DFT results

r2SCAN meta-GGA gives a (010)-cut slab of NiP3Si2 (about 11 Å thick (on the ordered crystal's own axes), with As for the outermost P) an electron work function of 5.39 eV.
DFT (PBE) predicts that a (100) film of Fe2Co4Ni (about 10 Å thick (on the ordered crystal's own axes), with Pt for the outermost Co) has an electron work function of 5.10 eV.
DFT (PBEsol) predicts that the (11-20) surface of CuZnSe2 in R3m (7.8 Å film) has an electron work function of 5.57 eV.
DFT (PBEsol) gives MoSi6Ti2(001) in C222, No. 21 (19.4 Å film) an electron work function of 3.76 eV.
DFT (PBE) gives a (001) film of NbB (about 8 Å thick, with Ta for the outermost Nb) an electron work function of 3.62 eV.
DFT (PBE) predicts that AlNiY(10-10) in P-62m, No. 189 (18.1 Å film) has an electron work function of 3.03 eV.
DFT-LDA predicts that CoScSi(010) in Pnma, No. 62 (3.9 Å film) has an electron work function of 3.70 eV.
DFT (PBE) gives CoRh(110) in P4/mmm, No. 123 (7.5 Å film) an electron work function of 4.88 eV.